{"formula": "GeSiC2", "sg": "P-4m2", "xc": "r²SCAN+rVV10", "V/N [Å3/atom]": 11.1}
{"formula": "GePtTe", "sg": "#29", "case": "gap: HSE06, wavelength: 365, period: 100, width: 30, height: 150", "xc": "PBEsol, with independent particles", "thin-film refractive index (n) at λ = 365 nm": 2.77, "extinction coefficient κ of the film at a wavelength of 365 nm": 3.66}
{"formula": "AgAlSe₄Zn₂(1 1 0) surface", "sg": "#82", "xc": "r²SCAN+rVV10", "surface energy [J/m^2]": 0.74}
{"formula": "F₃NaOTi", "sg": "#14", "xc": "HSEsol", "E_f [eV per atom]": -3.32}
{"formula": "HgRa(1 0 1) surface", "sg": "#63", "xc": "DFT-r2SCAN", "surface energy [J/m^2]": 0.39}
{"formula": "Ba2CuWO6", "sg": "Cmc21", "case": "temperature: 300", "xc": "DFT-HSE06", "τ_4ph⁻¹/τ_tot⁻¹ for heat-carrying phonons at T = 300 K (HSE06, Boltzmann equation) [%]": 7.4, "MFP below which phonons contribute 50% of κ_lat at 300 K (HSE06, BTE) [nm]": 14.1}
{"formula": "AgHf₂LaN₄", "sg": "#164", "xc": "Meep, on r²SCAN with the gap of HSE06", "wire-grid polarisation extinction ratio for 248 nm light [dB]": 46.7, "transmission of the wire grid at 248 nm [%]": 42}
{"formula": "CGd₂", "sg": "#164", "xc": "DFT-r2SCAN", "mass density [g/cm³]": 7.64, "Fermi-level density of states [per eV per atom]": 0.45}
{"formula": "GaIn₃O₈Zn₂", "sg": "#166", "case": "temperature: 300, bands: hse06, carriers: electrons, doping: 19", "xc": "AMSET (r²SCAN's bands fitted to HSE06's, with spin-orbit coupling)", "AMSET thermopower at n = 10¹⁹ cm⁻³ and T = 300 K [uV/K]": -114, "AMSET-calculated power factor (PF) at 300 K, maximised over electron concentration [μW/(cm K²)]": 3.6, "n-type PF_max at 300 K (AMSET, best axis) [μW/(cm K²)]": 3.7, "AMSET peak σS² along the most favourable axis divided by σS² along the least favourable axis at equal n-type doping and 300 K": 1.0, "peak n-type ZT at 300 K with an assumed lattice thermal conductivity": 0.10}
{"formula": "FeBe2Al4", "sg": "Cmcm", "xc": "DFT-r2SCAN", "maximum phonon frequency ω_max at the Gamma point (no NAC) [cm-1]": 510, "lowest optical phonon frequency [cm-1]": 41, "root-mean-square vibrational frequency [cm-1]": 321}
{"formula": "Fe2MoO6", "sg": "Pbcn", "xc": "PBEsol+U, on the structure from r²SCAN+U", "ε∞": 9.42}
{"formula": "LiCr(CO3)2", "sg": "R-3", "case": "(0001) surface", "xc": "r²SCAN+U", "VBM depth below vacuum [eV]": 5.91}